BiSbO4 (#65); DFT (PBE); largest O–ligand distance in the first coordination shell: 2.107 Å